Simulation summary

crystal; space group; case; functional; remark; result; observed
ordered Ba₀.₇₅Sr₀.₂₅Cl₂; Pm3̄m; -; DFT-PBEsol; -; formation energy per atom -2.6 eV per atom; -
ZnGeAs₂; R3m; -; DFT-PBEsol; -; "density 5.303 g cm⁻³; mean nearest-neighbour distance 2.414 Å; unit-cell parameter a 4.010 Å; unit-cell parameter c 19.42 Å; average of the 4 shortest interatomic distances from the Ge site 2.498 Å"; ZnGeAs2 (chalcopyrite, I-42d): density = 5.32 g/cm³
ZrTi4C5; I4/m; -; PET-OMAD-S (machine-learned potential); -; "Hill-averaged shear modulus G_H 149.0 GPa; E_VRH 365.2 GPa; single-crystal elastic constant C11 459.7 GPa; single-crystal elastic constant C12 116.5 GPa; single-crystal elastic constant C13 92.63 GPa; single-crystal elastic constant C33 474.0 GPa"; -
MoCu₂Au₂; P3̄m1; -; rev-vdW-DF2; -; formation energy per atom 0.2 eV per atom; -
Sc6Ir3NiPd2; Cmmm; -; DFT (LDA); doubtful: it includes the strain energy of another functional's geometry; enthalpy of mixing ΔH_mix from the P4/mmm end members Sc₂IrPd and Sc₂IrNi 6.652 meV/atom; -
Cu₂SnTe₃; Imm2; +1% biaxial strain in the (010) plane; HSE12s; -; V/N 30 Å3/atom; -
BaZnBiH; P3m1; -; DFT-r2SCAN; -; V/N 25 Å3/atom; -
CuGeAsTe; R3m; -; DFT-HSE06; -; lowest Γ-point phonon frequency excluding acoustic modes (imaginary reported as negative) 48.12 cm-1; -
CaCuF₆; R3̄; -0.8% biaxial strain in the (0001) plane; r²SCAN+D3(BJ)-ATM; -; V/N 13 Å3/atom; -
GeSb₂Se₄; R3̄m; -1.5% uniaxial strain along [0001]; rVV10; -; "strain-induced change in total energy 0.781 meV/atom; σ (uniaxial, tension positive) -0.642 GPa"; -
Li₂SnO₃; Cmmm; +2.4% uniaxial strain along [100]; DFT (LDA); -; "strain-induced change in total energy 4.428 meV/atom; σ (uniaxial, tension positive) 5.513 GPa"; -
ordered CaCuSb₀.₅As₀.₅; Imma; -; DFT-PBEsol; -; bulk modulus 63 GPa; -
TiIrZnAl; F4̄3m; -3% uniaxial strain along [111], other dimensions held; MS0; -; "strain-induced change in total energy 16.56 meV/atom; σ (uniaxial, tension positive) -11.75 GPa"; -
LaRuC2; Cmcm; -; DFT-PBEsol; -; "density of states N(E) averaged over approximately E_F ± 0.2 eV 0.570 states/eV per atom; Hill-averaged shear modulus G_H 85.51 GPa; E_VRH 218.9 GPa; ν (Hill average) 0.280; polycrystalline longitudinal elastic wave velocity v_l 5.962 km s⁻¹; speed of sound (shear waves, polycrystal) 3.297 km s⁻¹"; -
ZnGa2SnN4; I-42m; -; DFT (LDA); -; CBM effective mass 0.10 m₀; -
MnAuF6; R-3; -; DFT-PBEsol; -; V/N 13 Å3/atom; -